Sn2MnLu2 [C2/m] / r2SCAN / heat of formation -0.55 eV atom⁻¹